r2SCAN+rVV10 run on Br6TcTl2 (Fm-3m) finished: largest spin moment within a sphere = 2.16 μB
r²SCAN run on GeMn2W (Pmmm) finished: largest spin moment within a sphere = 2.96 μB
r²SCAN run on AlCeH2Ir (P6_3/mmc) finished: largest spin moment within a sphere = 0.89 μB, best other order less best altermagnet = -14 meV per magnetic atom
r²SCAN run on FPuSe (P2_1/m) finished: largest spin moment within a sphere = 4.49 μB
r²SCAN run on Mn4Pd5Pt (C2/m) finished: largest spin moment within a sphere = 4.15 μB
r2SCAN+U run on TaMo2O6 (P42nm) finished: largest spin moment within a sphere = 1.69 μB, mean spin splitting in the top 1 eV of filled states = 0.077 eV, mean spin splitting in the bottom 1 eV of empty states = 0.059 eV, best other order less best altermagnet = 1.9 meV per magnetic atom
r2SCAN+U run on KCo(HCO2)3 (P6322) finished: largest spin moment within a sphere = 2.65 μB, mean spin splitting in the top 1 eV of filled states = 0.010 eV, mean spin splitting in the bottom 1 eV of empty states = 0.003 eV, best other order less best altermagnet = 1.7 meV per magnetic atom
r²SCAN run on HfMn2Nb (P4/mmm) finished: largest spin moment within a sphere = 3.49 μB, best other order less best altermagnet = -321 meV per magnetic atom
r²SCAN run on Co2Hf3Zr (Fmm2) finished: largest spin moment within a sphere = 0.77 μB, best other order less best altermagnet = -23 meV per magnetic atom
r²SCAN run on B2Mn2Rh5Si (P4/mbm) finished: largest spin moment within a sphere = 4.08 μB, best other order less best altermagnet = -75 meV per magnetic atom
r2SCAN+rVV10 run on AgRuF7 (P21/c) finished: largest spin moment within a sphere = 1.54 μB, best other order less best altermagnet = -2.3 meV per magnetic atom
r2SCAN+U run on F10Mn3Rb4 (I4/mmm) finished: largest spin moment within a sphere = 4.26 μB
r2SCAN+U run on Ni3O6Pa (R3) finished: largest spin moment within a sphere = 1.69 μB
r²SCAN run on As4Co6Hf (P-6m2) finished: largest spin moment within a sphere = 1.02 μB
r²SCAN run on FeScZn11 (C2/m) finished: largest spin moment within a sphere = 2.63 μB
r²SCAN run on Ir2La2Mn (Immm) finished: largest spin moment within a sphere = 3.80 μB
r²SCAN run on CsF8Hg2 (Immm) finished: largest spin moment within a sphere = 0.15 μB
r²SCAN run on LaCo2Ga2 (P4/nmm) finished: largest spin moment within a sphere = 1.56 μB
r²SCAN run on Cu3VO6 (Cmc21) finished: largest spin moment within a sphere = 0.64 μB, best other order less best altermagnet = -1.1 meV per magnetic atom
r²SCAN run on CoSnY (P-62m) finished: largest spin moment within a sphere = 1.57 μB, best other order less best altermagnet = -39 meV per magnetic atom
r2SCAN+rVV10 run on HSe2U (R3m) finished: largest spin moment within a sphere = 0.99 μB
r²SCAN run on CaN (C2/m) finished: largest spin moment within a sphere = 0.25 μB
r2SCAN+U run on LaMnO6RbW (P2_1) finished: largest spin moment within a sphere = 4.20 μB, best other order less best altermagnet = -1.5 meV per magnetic atom
r²SCAN run on AuCaCoP (P4/nmm) finished: largest spin moment within a sphere = 0.66 μB